{"formula": "4H-silicon carbide", "case": "Al_{C}, 4H polytype, Al on the hexagonal C site and relaxed off it, q = +3, 2 unpaired electrons, resembling an interstitial next to a vacancy", "xc": "HSE06 (partly with r2SCAN force constants) + T-matrix", "remark": "not checked against measurements; the defect's scattering is probably a little low; a charged defect's resonance can depend on the cell's size; leaves out scattering by the defect's spin or reorientation; from a small supercell, whose images affect the defect strongly", "lowest resonance frequency in phonon scattering from the phase shifts, including broad resonances [THz]": 5.0}